Compound, Symmetry, System, Functional, Remark, Result, expt.
intermetallic Ag2Cu3Al2, "R3m, #160", "neutral Vac_Al (next to 6 Al and 6 Cu), 28-atom supercell", PBEsol, -, D(E) averaged from about 0.4 eV below to about 0.4 eV above EF 0.314 states/eV per atom, -
Ca3Au8Si3 (calcium gold silicide), "P-1, #2", "neutral Vac_Au (site 2 of 4), relative to the pure elements, supercell of 28 atoms", HSE06, doubtful: it includes the strain energy of another functional's geometry, ΔEf 1.07 eV, -
intermetallic LaNiBi, "F-43m, #216", -, PBEsol, -, effective mass of electrons 0.46 mₑ, -
MnIrCl6 (manganese iridium chloride), "C2, #5", -, HSE06, -, largest on-site spin moment 4.089 μB, -
Pd2ZnIn, P4/mmm, "Si substituting for In, 1 in 8", r2SCAN, -, lattice constant a 3.151 Å; c lattice constant 6.245 Å; average nearest-neighbor distance at the 14-coordinate dopant site 2.852 Å; relative change in mean atomic volume -1.124 %, -
Y6Ta12ON23, "Cm, #8", -, r2SCAN+rVV10+SOC, -, D(E) averaged from about 0.4 eV below to about 0.4 eV above EF 0.170 states/eV per atom, -
titanium, "P6/mmm, #191", -, WC, -, D(E) averaged from about 0.4 eV below to about 0.4 eV above EF 1.200 states/eV per atom, -
intermetallic Fe5PtPdNi3, "P4mm, #99", -, r2SCAN, doubtful: it includes the strain energy of another functional's geometry, formation energy from the elements -0.11 eV per atom, -
Y2AuSi2 (yttrium gold silicide), -, "slab model of the (100) surface, around 10 Å in thickness, indices relative to the ordered structure's axes", PBEsol, -, lattice constant a 4.276 Å; unit cell dimension b 6.782 Å; mean nearest-neighbour distance 2.656 Å; geometric thickness (center to center of the outermost atoms) 8.946 Å, -
Au3In3Sb (gold indium antimonide), "R-3, #148", "(11-20) surface, 8.3 Å slab", r2SCAN, -, computed band gap 0.00 eV, -
ordered In0.5Ga0.5P0.75As0.25, "R3m, #160", "neutral Ga_In (site 2 of 4), relative to the pure elements, supercell of 48 atoms", PET-OMat-S (machine-learned potential), -, ΔEf -0.51 eV, -
bismuth orthoniobate, "I4_1/a, #88", "(101) surface, 9.6 Å slab", vdW-DF3-opt2, -, CBM depth below vacuum 3.05 eV, -
intermetallic TaNb2Ru5, "Pbam, #55", "(100) surface, 13.5 Å slab", r2SCAN, -, D(E) averaged from about 0.2 eV below to about 0.2 eV above EF 0.611 states/eV per atom, -
Fe2CrCSn, "P4/mmm, #123", "Mn_Cr, Mn doping level: 16.7%", BEEF-vdW, -, D(E) averaged from about 0.4 eV below to about 0.4 eV above EF 0.841 states/eV per atom; near-EF spin polarization -24.37 %; total spin moment ms of the cell 22.06 μB; largest on-site spin moment 1.620 μB, -
dinickel boride, "I4/mcm, #140", "Be_Ni, 1 out of 16", r2SCAN, -, D(E) averaged from about 0.4 eV below to about 0.4 eV above EF 0.556 states/eV per atom, -
CaIr2Ge2 (calcium iridium germanide), "I4/mmm, #139", "neutral Ar_i, relative to the pure elements, supercell of 25 atoms", PET-OMAD-S (machine-learned potential), -, ΔEf 6.01 eV, -
intermetallic Sc3Ga, "Pm-3m, #221", "neutral Vac_Ga, supercell size: 32 atoms, chemical potential limit: Sc-rich", PBEsol, -, ΔEf 2.45 eV, -
GeP, -, sheet, r2SCAN, -, lattice constant a 3.622 Å; geometric thickness (center to center of the outermost atoms) 4.566 Å, -
IrPt2S6, C2/m, -, LDA, doubtful: it includes the strain energy of another functional's geometry, formation energy from the elements -0.47 eV per atom, -
Sr3MgIn, Cmcm, "(001) surface, 11.5 Å film", PBEsol, -, surface energy 0.52 J m-2, -
Ba2Sr4Bi3O2 (barium strontium bismuth oxide), "I4/mmm, #139", -, PBEsol, -, computed band gap 0.00 eV, -
Ta2MoSi2 (tantalum molybdenum silicide), "P4/mbm, #127", "(100) surface, 13.1 Å slab", HSE03, -, work function φ 4.57 eV, -
germanium disulphide, "P4_2/nmc, #137", "Bi_Ge, 1 out of 8", DD-PBE0, doubtful, total spin moment ms of the cell 0.500 μB; largest on-site spin moment 0.090 μB, -
wurtz-stannite copper cadmium tin sulphide, -, "Br_S (site 1 of 3), 1 out of 16", HISS, doubtful, computed largest energy gap near the Fermi level 0.810 eV, "undoped Cu2CdSnS4 (tetragonal, I-42m): band gap = 1.38 eV"